DFT results

Within LAK on r²SCAN geometries, an O atom (bonded to 1 In, 1 Ga and 1 Zn; to 2 Ga and 1 Zn without the defect; 3.78 Å from the defect) at an O vacancy (charge +2; the missing O was bonded to 3 In and 1 Zn; nearest metals In at 2.2 Å, In at 2.4 Å, In at 2.8 Å, In at 3.3 Å and Zn at 3.5 Å) in amorphous InGaZnO4 of low density (5.53 g/cm³) (remark: such values missed their lab check; a learned potential made the glass; includes a lasting rearrangement of the glass) is found to have a quadrupole coupling C_Q of ¹⁷O of 5.48 MHz.

Within r²SCAN+rVV10, wurtzite ZnO with Be on 8.33% of the cation sites ((0001) film at +1% biaxial strain, one quasi-random Zn44Be4O48 cell) is found to have a mean Bader charge of Zn of 1.29 e, a mean Bader charge of Be of 1.77 e and a mean Bader charge of O of -1.33 e.

Within RPBE ΔSCF on r²SCAN+rVV10 geometries, a surface Ru atom (bonded to 9 Ru, and to O of the adsorbate; level with the adsorbate-free surface's top heavy atom; one of 2 alike) beside intact adsorbed MeSO3H on pristine ruthenium (0001) substrate (adsorbed at an areal density of 0.99/nm²) (remark: its lab check passed, but had no case like this; at best metastable, as a reacted form is lower) is found to have a core-level Ru 3d5/2 binding energy (from the Fermi level, calibrated to one measured line) of 279.76 eV and a core-level Ru 3d5/2 binding-energy shift (relative to the substrate's own line) of -0.24 eV.

an O dangling bond (backed by one Si) with added OH near the interface of SiO2 on Si(001) (4.0 Å into the a-SiO2 from interface 1) was studied in HSE06 (remark: one site in one model; shallow levels aren't counted; a lower structure may be missing), where its stable charge across the gap of Si equals 0.00 e.

Within LAK on r²SCAN geometries, an O atom (neighbours In at 2.04 Å (which has 4 O), In at 2.06 Å (5 O), In at 2.09 Å (5 O); 2.54 Å from the defect) at an O vacancy (charge 0; the missing O was bonded to 2 In and 1 Ga; nearest metals Ga at 1.6 Å, In at 2.2 Å, In at 2.6 Å, Ga at 3.0 Å and In at 3.6 Å) in amorphous indium-gallium oxide (3:1 In:Ga) (remark: such values missed their lab check; a learned potential made the glass) is found to have a quadrupole coupling C_Q of ¹⁷O of 6.42 MHz and a field-gradient asymmetry η of 0.41.

F on O's site in amorphous In-Ga-Zn oxide (In:Ga:Zn = 4:2:3) (at an O site originally bonded to Zn at 1.92 Å, Zn at 1.99 Å, Zn at 2.00 Å, In at 2.17 Å, Fermi level at the conduction band minimum, against ½F2 and ½O2) was studied in HSE06 (remark: a learned potential made the glass; not checked against measurements; one site in one model; includes a lasting rearrangement of the glass), where its formation energy (charge -1) equals 0.17 eV.

Within ωB97M-V//r²SCAN+rVV10, H2O adsorbed on bare wurtzite-phase ZnO(10-10) (non-dissociative adsorption, θ = 0.75 nm⁻²) is found to have an adsorption energy (negative if bound) of -1.22 eV.

Within a collision-limit estimate on ωB97M(2)//PBE0-D3(BJ), the gas-phase reaction [CuBr]2 → 2 CuBr (remark: not checked against measurements) is found to have a log10 of an upper bound on the high-pressure rate constant in s⁻¹ (200 °C) of -9.0, a log10 of an upper bound on the high-pressure rate constant in s⁻¹ (300 °C) of -4.5 and a log10 of an upper bound on the high-pressure rate constant in s⁻¹ (400 °C) of -1.4.